PBE run on Ti2CrN3 (space group I4/mmm), (110) surface, 4.2 Å film finished: γ_surf = 1.15 J/m2
LDA run on CoCuSi2 (space group Pmn21), (010) surface, 10.4 Å film (remark: doubtful: it includes the strain energy of another functional's geometry) finished: γ_surf = 2.18 J/m2
r2SCAN run on Zr2CSi (010) surface (space group Pmc21, No. 26), 15.1 Å thick finished: γ_surf = 2.10 J/m2
SevenNet-l3i5+D3(BJ) (machine-learned potential) run on BaYbPBr (11-20) surface (space group R3m, No. 160), 6.7 Å thick finished: γ_surf = 0.75 J/m2
revPBE run on YFe2Si2 (100) surface (space group I4/mmm, No. 139), 3.9 Å thick (remark: doubtful: it includes the strain energy of another functional's geometry) finished: γ_surf = 2.07 J/m2
PBE run on geikielite (MgTiO3), (0001) face, 14.0 Å thick finished: γ_surf = 1.76 J/m2
PBE run on MnSn2 (space group I4/mcm), (101) surface, 6.2 Å film (remark: doubtful: it includes the strain energy of another functional's geometry) finished: γ_surf = 0.63 J/m2
LDA run on rhombohedral Sb (space group R-3m), (0001) surface, 11.0 Å film finished: γ_surf = 0.38 J/m2
PBE run on YScN2 (110) surface (space group P4/mmm, No. 123), 4.7 Å thick finished: γ_surf = 0.90 J/m2
PBEsol+D3 run on orthorhombic tridymite (SiO2) (space group C2221), (110) surface, 13.2 Å film (remark: doubtful: it includes the strain energy of another functional's geometry) finished: γ_surf = 1.86 J/m2; vs measured: SiO2 (phase not stated): mean surface energy 0.307 J/m² (silica)
r2SCAN run on ilmenite NaNbO3 (10-11) surface, 17.9 Å thick (remark: doubtful: it includes the strain energy of another functional's geometry) finished: γ_surf = 0.73 J/m2
PET-OMAD-S (machine-learned potential) run on rock-salt ScN (001) surface (space group Fm-3m, No. 225), 15.7 Å thick finished: γ_surf = 1.36 J/m2
PET-MAD-S 1.6 (machine-learned potential) run on Cs2SnCl6 (space group Fm-3m), (111) surface, 11.5 Å film finished: γ_surf = 0.09 J/m2
PBE run on delta-TiH2 (111) surface (space group Fm-3m, No. 225), 17.9 Å thick finished: γ_surf = 1.28 J/m2
PBE run on Mg2SnO4 (010) surface (space group Pbam, No. 55), 9.8 Å thick (remark: doubtful: it includes the strain energy of another functional's geometry) finished: γ_surf = 1.14 J/m2
PBEsol run on FeCoPt (11-20) surface (space group P3m1, No. 156), 6.6 Å thick finished: γ_surf = 2.34 J/m2